DFT results

Ru2B3 (P63/mmc), (10-10) surface, 7.5 Å film | GGA-PBEsol | vacuum work function 5.1 eV
(11-20)-oriented trigonal AgAuCuSn surface (P3m1), thickness t = 6.3 Å | PBE+D3 | vacuum work function 4.4 eV
(110)-oriented orthorhombic PtAgCuZn surface (Pmm2), thickness t = 4.5 Å | r2SCAN+D3(BJ)-ATM+SOC (remark: doubtful: the k-mesh, or the interpolation on it, may be too coarse) | vacuum work function 4.8 eV
RuCuAl (F-43m), (110) surface, 4.0 Å film | r²SCAN | vacuum work function 4.2 eV
(110)-oriented cubic Ti2MoAl surface (Fm-3m), thickness t = 6.7 Å | LDA | vacuum work function 4.7 eV
(11-20)-oriented hexagonal WO3 surface (P6/mmm), thickness t = 12.4 Å | GGA-PBEsol | vacuum work function 6.2 eV [measured: WO3 (P21/c): work function = 6.8 eV (photoemission spectroscopy)]
(001)-oriented B1 InN surface, thickness t = 11.6 Å | WC | vacuum work function 4.3 eV
(001)-oriented rocksalt HfN surface, thickness t = 13.5 Å | rVV10 | vacuum work function 2.7 eV [measured: HfN (Fm-3m): work function = 3.7 eV]
TiNbSi4 (F222), (110) surface, 8.4 Å film | GGA-PBE | vacuum work function 4.2 eV
ScS, film, in (110) orientation,, ~9 Å thick, outermost Sc replaced by Pb | rVV10 | vacuum work function 3.4 eV
CuSn3O4, atomically thin sheet | PBE+D3(BJ) (remark: doubtful) | vacuum work function 4.4 eV
ZrV2N3 (P-3m1), (10-10) surface, 5.2 Å film | GGA-PBEsol | vacuum work function 4.6 eV